Calculated properties

| Compound | Space group | experiment | Method | Remark | Result |
|---|---|---|---|---|---|
| CsSbI4 | Cmcm | - | r2SCAN | - | maximum eigenvalue of the hole effective-mass tensor 19.385 m_0; energy separation to the next band at the valence band maximum 0.45 eV |
| RbHg2AsBr2 | P-4m2 | - | r²SCAN+rVV10 | or more | maximum eigenvalue of the hole effective-mass tensor 50 m_0 |
| BiMnS2Br | C2/m | - | r²SCAN+rVV10 | - | maximum eigenvalue of the hole effective-mass tensor 3.28 m_0; energy separation to the next band at the valence band maximum 0.21 eV; minimum CB to CB+1 separation ΔE_min around the CBM 0.18 eV; closest approach in energy of the top valence band to the next lower band around the VBM 0.14 eV |
| KLaSiSe4 | P2_1 | - | r²SCAN+rVV10 | - | maximum eigenvalue of the hole effective-mass tensor 24.24 m_0; energy separation to the next band at the valence band maximum 0.35 eV; minimum CB to CB+1 separation ΔE_min around the CBM 0.30 eV; closest approach in energy of the top valence band to the next lower band around the VBM 0.15 eV |
| γ-GaSe | R3m | GaSe (phase not stated): hole mass = 0.5 m_e (density-of-states, approximate value, p-type, Hall constant) | r²SCAN+rVV10 | - | maximum eigenvalue of the hole effective-mass tensor 1.60 m_0; energy separation to the next band at the valence band maximum 1.30 eV; minimum CB to CB+1 separation ΔE_min around the CBM 0.56 eV; closest approach in energy of the top valence band to the next lower band around the VBM 1.21 eV; average in-plane m_h* 1.60 m_0 |
| Li5BiO5 | C2/m | - | r2SCAN | - | maximum eigenvalue of the hole effective-mass tensor 4.95 m_0; energy separation to the next band at the valence band maximum 0.60 eV; minimum CB to CB+1 separation ΔE_min around the CBM 3.14 eV; closest approach in energy of the top valence band to the next lower band around the VBM 0.11 eV |
| InSnSeCl | P4/nmm | - | r2SCAN | - | maximum eigenvalue of the hole effective-mass tensor 0.70 m_0; energy separation to the next band at the valence band maximum 0.33 eV; minimum CB to CB+1 separation ΔE_min around the CBM 0.00 eV; closest approach in energy of the top valence band to the next lower band around the VBM 0.10 eV |
| ThCoBi | F-43m | - | r²SCAN+rVV10 | - | maximum eigenvalue of the hole effective-mass tensor 1.29 m_0; energy separation to the next band at the valence band maximum 0.00 eV; minimum CB to CB+1 separation ΔE_min around the CBM 0.34 eV; closest approach in energy of the top valence band to the next lower band around the VBM 0.00 eV; average effective mass of the heavier carrier 1.29 m_0 |